DFT results

## hexagonal dysprosium copper germanide (DyCuGe) (P6₃mc)
DFT (r2SCAN) results
volume: 18.7 Å³ per atom